Fe3Co2Ir3(102) (#123)
functional: r²SCAN
electron work function: 4.5 eV